Computed values

## 6R-TaS2 (space group R3m)
r2SCAN+rVV10 results
mean Bader charge (Ta): 1.91 e
mean Bader charge (S): -0.95 e

## Y2ScMgC (space group P4/mmm)
DFT (r2SCAN) results
field gradient Vzz (Mg): 1.05 ×10²¹ V/m²
field gradient's asymmetry (Mg): 0.00
quadrupole coupling size (Mg): 5.07 MHz
highest NQR line (Mg): 1.52 MHz
field gradient Vzz (C): -0.77 ×10²¹ V/m²
field gradient's asymmetry (C): 0.00

## NbOI2 (space group C2)
r2SCAN+rVV10 results
elastic constant (C11): 29.0 GPa
elastic constant (C12): 6.9 GPa
elastic constant (C13): 18.0 GPa
elastic constant (C22): 128 GPa
elastic constant (C23): 9.5 GPa
elastic constant (C33): 94.0 GPa

## CaMg5Cl12 (space group C2/m)
DFT (r2SCAN) results
r2SCAN gap without the coupling: 6.28 eV